compound & space group & system & theory & remark & energy of formation [eV] \\
\hline
La2Mn2O3Se2 & I4/mmm & neutral La vacancy defect, La-rich & r2SCAN & - & 8.43 \\
Y4CS & P2/m & neutral C vacancy defect, C-rich & r2SCAN & - & 1.92 \\
Ti7SiN8 & Fm-3m & neutral N vacancy defect, site 24e at 0.27 0 0, N-rich & r2SCAN & - & 3.05 \\
Ba5Ti2N6 & P-1 & neutral Ti vacancy, site 2i at 0.45 0.65 0.31, Ti-rich & r2SCAN & - & 6.73 \\
Mg2CrRh5B2 & P4/mbm & neutral Rh vacancy, site 8j at 0.07 0.22 0.5, Rh-rich & r2SCAN & - & 2.42 \\
SrTi(PO4)2 & C2/c & neutral P vacancy defect, P-rich & r2SCAN & - & 11.62 \\
La2Ru3Ge5 & Ibam & neutral Ru vacancy defect, site 8j at 0.09 0.65 0, Ru-rich & r2SCAN & - & 1.31 \\
Ba11In6O3 & I4/mcm & neutral In vacancy, site 8h at 0.07 0.57 0, In-rich & r2SCAN & - & 1.61 \\
α-Y & - & neutral monovacancy, Y-rich & r2SCAN & - & 2.23 \\
pyrochlore La2Hf2O7 & Fd-3m & neutral O vacancy defect, site 48f at 0.42 0.12 0.12, O-rich & r2SCAN & - & 6.88 \\
Sc5As4Te & Immm & neutral Te vacancy defect, Te-rich & r2SCAN & - & 3.20 \\
CaSi2B2O8 & Pnma & neutral B vacancy, B-rich & r2SCAN & - & 11.07 \\
RhSbS & P213 & neutral Sb vacancy defect, Sb-rich & r2SCAN & - & 3.99 \\
BiInSe & Pnma & neutral In vacancy defect, In-rich & r2SCAN+rVV10 & ends as Bi on In's site beside a vacancy of Bi & 2.44 \\
HfAl4C4 & P-3m1 & neutral C vacancy defect, site 2d at 1/3 2/3 0.63, C-rich & r2SCAN & - & 0.56 \\
B2 YIr & Pm-3m & neutral Y vacancy defect, Y-rich & r2SCAN & - & 4.37 \\
Ba3FeN3 & P63/m & neutral Ba vacancy, Ba-rich & r2SCAN & - & 2.44 \\
YScO3 & Ibca & neutral Y vacancy defect, site 8d at 0.25 0.03 0, Y-rich & r2SCAN & - & 13.03 \\
pyrite-type PdAs2 & - & neutral Pd vacancy defect, Pd-rich & r2SCAN & ends as As on Pd's site beside a vacancy of As & 3.10 \\
Sr3ScRhO6 & R-3c & neutral O vacancy defect, O-rich & r2SCAN & - & 4.67 \\
γ-Mg2GeO4 & - & neutral Mg vacancy defect, Mg-rich & r2SCAN & - & 9.54 \\
TaNi2Te2 & Pnma & neutral Ni vacancy defect, site 4c at 0.1 0.25 0.19, Ni-rich & r2SCAN+rVV10 & - & 1.31 \\
CaPtSn & Pnma & neutral Pt vacancy defect, Pt-rich & r2SCAN & - & 2.25 \\
stannite Cu2HgGeS4 & I-42m & neutral Hg vacancy defect, Hg-rich & r2SCAN & - & 0.70 \\
SrAl2(PO4)2F2 & P212121 & neutral O vacancy defect, site 4a at 0.21 0.53 0.95, O-rich & r2SCAN & - & 5.13 \\
SrGe(PO4)2 & C2/m & neutral P vacancy defect, P-rich & r2SCAN & - & 12.72 \\
chalcopyrite InAlAs2 & I-42d & neutral As vacancy, As-rich & r2SCAN+rVV10 & - & 3.67 \\
LaCrO4 & P21/c & neutral La vacancy defect, La-rich & r2SCAN+U & - & 9.76 \\
NaFe3(SO4)2(OH)6 & C2 & neutral H vacancy defect, site 4c at 0.01 0.28 0.69, H-rich & r2SCAN+U & - & 2.69 \\
ScZr4Se8 & R-3m & neutral Zr vacancy defect, site 3b at 0 0 0.5, Zr-rich & r2SCAN & - & 2.02 \\
YGa2 & P6/mmm & neutral Ga vacancy defect, Ga-rich & r2SCAN & - & 1.97 \\
NbPd9Cu2 & P4/mmm & neutral Cu vacancy, Cu-rich & r2SCAN & - & 1.33 \\